Formula; Case; Functional; Remark; Fraction of the surface covered by the molecules' van der Waals spheres; Diameter of the widest opening [Å]; Mean height of the molecules' top atoms above the surface [Å]
SiOCH, modeled as methylated amorphous SiO2 with 2.8 Si-CH3 and 1.4 OH per nm²; inhibitor layer of phenol (bound by phenol → C6H5O* + H*, opening a bond of the surface), supercell area 1.45 nm², surface density 0.7 molecules per nm²; r2SCAN+rVV10; "one patch of a glass that a learned potential made; the slab may have a lower form; this layer may not form"; 0.18; 9.3; 3.1